bare TiN(100), reaction W(CO)6 → W(CO)5* + CO* at a full inhibitor layer of aniline (bound by aniline → C6H6N* + ½ H2; 4.5 per nm²), 1.78 nm² cell by r²SCAN+rVV10 (remark: an unconfirmed saddle) => d(W–C) of the reacting pair at the TS 3.17 Å, d(C–Ti) of the reacting pair at the TS 4.84 Å
clean Ru(0001) surface, full inhibitor layer of imidazole (bound by imidazole → C3H3N2* + ½ H2), 1.57 nm² surface unit cell, packing density 4.4 molecules/nm² by r²SCAN+rVV10 (remark: this form may be reached only by further steps) => surface work function 4.56 eV
a-HfO2 with a surface OH coverage of 6.7 per nm², reaction [C6H6N]* + HfCpCl3 → Cl* + [C6H6N]Hf(C5H5)Cl2 (HfCpCl3 = trichloro(cyclopentadienyl)hafnium) at a full inhibitor layer of aniline (bound by aniline + OH* → C6H6N* + H2O; 4.2 per nm²), less one molecule per cell,, 1.19 nm² surface unit cell, gas-phase pressure of 10 Pa by transition-state theory on optB88-vdW//r²SCAN+rVV10 (remark: not checked against measurements; from a constrained structure, not a true saddle; one patch of a glass that a learned potential made; with estimated vibrations) => Arrhenius Ea of the reaction from the adsorbed state at 250 °C 0.85 eV, log10 of the first-order rate constant for reaction of the adsorbed species, in s⁻¹, at 250 °C 3.8, log10 of the reactive sticking probability at 250 °C -5.9
clean W(110) surface, reaction [C4H9S]* + HfI4 → I* + [C4H9S]HfI3 at a full inhibitor layer of butanethiol (bound by BuSH → C4H9S* + ½ H2; 6.1 per nm²), less one molecule per cell,, 1.48 nm² periodic slab model by r²SCAN+rVV10 (remark: not checked against measurements; the reference layer relaxed to a lower form; the top may be a constrained point on the way into the layer) => transition-state energy relative to the separated reactants 1.74 eV